Ba6Bi3O (221) (space group Cmc2_1, No. 36), outermost layer 2 Ba, subsurface Ba / r²SCAN+rVV10 / workfunction: 2.06 eV
Be2PN3 (space group Cmc2_1, No. 36), V_Be defect / HSE06 / ε(2−/−) − Ev: 2.19 eV / Ec − ε(2−/−): 4.14 eV
bismuth orthophosphate (space group P2_1/m, No. 11), O_i defect, at the chemical potential limit most favorable to the defect / r²SCAN with HSE06 band edges (remark: further charges may be stable) / energy of formation for net charge +1 with the electron chemical potential at the VBM: 2.31 eV / energy of formation for net charge 0 with the electron chemical potential at the VBM: 3.18 eV / energy of formation for net charge -1 with the electron chemical potential at the VBM: 5.71 eV / energy of formation for net charge -2 with the electron chemical potential at the VBM: 7.82 eV
LaInF6 (100) (space group Fm-3m, No. 225), outermost layer F, subsurface LaInF4, from the bulk band edges / r2SCAN / VBM depth below vacuum: 10.82 eV
Ga4As3P (space group P-43m, No. 215), V_As^{0} defect, under arsenic-rich conditions / r2SCAN / ΔEf: 3.88 eV
K3NbSe4 (space group Pnma, No. 62), Mo_Nb defect / r²SCAN+rVV10 with HSE06 band edges / emission linewidth at 300 K for electron capture by the +1 charge state: 0.35 eV
LaBiO4 (11-1) (space group C2/c, No. 15), outermost layer O, subsurface Bi, from the bulk band edges / r2SCAN / VBM depth below vacuum: 7.31 eV
In2Se3 (space group Imm2), Mg on In's site, in the growth that favours it most / r²SCAN+rVV10 with HSE06 band edges (remark: further charges may be stable) / midgap formation energy: 0.63 eV
Pd5InSe2 (space group I4/mmm, No. 139) / r²SCAN+rVV10 / relaxation strain of the exfoliated layer: -0.5 % / interlayer spacing in the crystal: 9.14 Å / distance of closest approach between atoms of different layers: 3.56 Å
Ta4W3Fe (011) (space group Pmmm, No. 47), outermost layer half a layer of TaFe, subsurface TaW / r2SCAN / workfunction: 3.99 eV
Tm2NiSn6 (010) (space group Cmmm, No. 65), outermost layer 2 Sn, subsurface Ni / r2SCAN / workfunction: 4.40 eV
Cu2SiSeS2 (100) (space group Imm2, No. 44), outermost layer Cu2SiSeS2, subsurface Cu2SiSeS2, from the bulk band edges / r2SCAN / electron affinity: 4.53 eV
ErBi2O4Br (102) (space group P4/mmm, No. 123), outermost layer O, subsurface O and Bi / r2SCAN (remark: 4f levels left out) / direction-averaged surface stress (tensile positive): 1.0 N/m
Sr2Rh4PtB4 (001) (space group Fmmm, No. 69), outermost layer half a layer of Rh, subsurface Sr / r2SCAN / direction-averaged surface stress (tensile positive): 2.2 N/m
cubic barium difluoride (space group Fm-3m, No. 225), Cl_F defect, at the chemical potential limit most favorable to the defect / r²SCAN with HSE06 band edges (remark: further charges may be stable) / energy of formation for net charge +1 with the electron chemical potential at the VBM: -0.35 eV / energy of formation for net charge 0 with the electron chemical potential at the VBM: 1.33 eV / energy of formation for net charge -1 with the electron chemical potential at the VBM: 9.90 eV
La2SnBr8 (space group C2/m, No. 12) / r²SCAN+rVV10 / La–Br nearest-neighbor distance: 2.94 Å / Sn–Br nearest-neighbor distance: 2.95 Å
Ba3P6O6N8 (11-21) (space group P-3, No. 147), outermost layer N, subsurface P, from the bulk band edges / HSE06 / electron affinity: 0.64 eV
NaAlI4 (space group Pnma), (100) surface, ending in 2 I over Na / r²SCAN+rVV10 / perpendicular relaxation of the outermost iodine atoms away from the slab's central plane: 0.10 Å
alpha-quartz silicon(IV) oxide (space group P3_221, No. 154), (Al_Si–F_O) defect complex / HSE06 / metastable ε(−/0) − Ev: 7.38 eV / metastable Ec − ε(−/0): 0.41 eV / metastable ε(2−/−) − Ev: 6.07 eV / metastable Ec − ε(2−/−): 1.71 eV
FeCo3Ga2 (10-11) (space group P-3m1, No. 164), outermost layer half a layer of Ga, subsurface 3 Co / r2SCAN / specific surface energy: 2.40 J m⁻²
Pr3Ag4Sn4 (001) (space group Immm, No. 71), outermost layer Pr, subsurface 2 Ag and, on the other side, outermost layer PrSn2, subsurface Pr / r2SCAN / mean surface energy γ: 1.15 J m⁻² / mean direction-averaged surface stress (tensile positive): 0.9 N/m
beta-Mg2P2O7 (space group C2/m), Sc on Mg's site / r²SCAN with HSE06 band edges / ZPL energy for hole capture by the 0 charge state: 5.96 eV / relaxation energy for hole capture in charge state 0: 1.24 eV / ⟨ħω⟩ (h⁺ capture, initial q = 0): 83 meV / Huang–Rhys factor (lower bound) for hole capture in the 0 charge state: 14.9 / classical NMP hole-capture barrier (initial charge state 0): 4.49 eV / PL band maximum ħω_max for radiative capture of a VBM hole in charge state 0: 4.72 eV
La3PdAl3Ge2 (11-20) (space group P-62m, No. 189), outermost layer 2 Al, subsurface PdGe2 / r2SCAN / workfunction: 4.10 eV
Hf2S (space group P63/mmc), S migration by the interstitial mechanism, path: the easiest / r²SCAN on a learned potential's paths / activation barrier for hopping: 2.08 eV